Formula; System; Method; Remark; Result
an O vacancy holding one H in amorphous In-Ga-Sn-Zn oxide (In:Ga:Sn:Zn = 2:1:1:2); charge 0, with H bonded to Ga at 1.58 Å, and 2.83 Å from the nearest O; DFT (r2SCAN); a learned potential made the glass; QTAIM charge of H -0.44 e
additional H atom in a-Ru72B28; in one cell, at the highest saddle of the easiest endless path, with nearby atoms Ru 1.71, Ru 1.74, Ru 1.76, B 1.93 Å away; DFT (r2SCAN); a learned potential made the glass; "Bader charge QB of hydrogen -0.20 e; approximate V̄_H per atom 3.6 Å^3; maximum host-atom displacement (Ru atom) 0.28 Å"